The (010) surface of LaTaO4 [C2/c] (5.7 Å film) was studied in DFT-PBEsol, where its ionisation energy equals 6.82 eV.
F substituting for O (6-fold site) in hexagonal La2O3 [P-3m1] (under -1% of biaxial strain in the (0001) plane, 5.56% F) was studied in PBE+D3(BJ), where its calculated widest gap in the density of states around EF equals 3.608 eV and its calculated electronic gap between occupied and empty levels equals 0.000 eV. In the lab, undoped La2O3 (P-3m1) shows a band gap of 5.4 eV.
Within HSE06@PBE, BiSbS3 [P21/m] is found to have a calculated energy band gap of 0.94 eV.
Pd was studied in DFT-PBE, where its unscreened plasma energy averaged over polarisation directions equals 7.035 eV and its direction-averaged resistivity scaling figure of merit (ρ0λ) equals 4.336 10⁻¹⁶ Ω m². As measured, Pd (Fm-3m) has a plasma energy of 6.5 eV (crystalline, Drude range up to 0.16 eV, damping 0.16 eV, optical).
Within HSE06@PBE, the (10-10) surface of wurtzite GeC [P63mc] (14.0 Å film, hydrogen-capped) is found to have a calculated minimum direct band gap of 3.434 eV.
Within PBE+D3(BJ), a neutral arsenic-site vacancy (VAs) (6-fold site) in Sb4As3Br3 [P-1] (supercell size: 40 atoms, reference: pure elements) is found to have a ΔEf of 0.19 eV.
A sheet of In2TeSe [R3m] (2 layers) was studied in HSE06@PBE, where its calculated energy band gap equals 1.31 eV.
VSiC2 [P3m1] was studied in r²SCAN+SOC (remark: doubtful: the average over energy may be far from the value at the Fermi level itself, and can even change the other way), where its density of states within about 0.4 eV of the Fermi energy equals 0.384 states/eV per atom.
Within DFT-r2SCAN, the (11-20) surface of ScGaZnO4 [R3m] (4.9 Å film) is found to have an ionisation energy of 5.97 eV.
Within r²SCAN+rVV10, a neutral tellurium-site vacancy (VTe) (site 2 of 2) in W2SSeTe2 [P3m1] (24 atoms/cell) is found to have a mean radial displacement of the defect's first coordination shell (positive outward) of -0.168 angstrom and a largest atomic shift in the host crystal of 0.216 angstrom.
Within DFT-PBEsol, Si substituting for Al (site 1 of 3) in GaAl3O6 [R3] (1 in 12) is found to have a ΔE_sub of 3.92 eV.
A tungsten atom occupying a molybdenum lattice site (WMo) in wulfenite (MoPbO4) (1/4 substitution) was studied in DFT-r2SCAN, where its calculated widest gap in the density of states around EF equals 3.031 eV and its calculated electronic gap between occupied and empty levels equals 3.031 eV.